Calculated properties

Calculations on TiIr3O8 (space group Cmmm) (-1% uniaxial strain along [001]) with RPBE (remark: doubtful: the average over energy may be far from the value at the Fermi level itself, and can even change the other way) yield a density of states within about 0.4 eV of the Fermi energy of 0.409 states/eV per atom.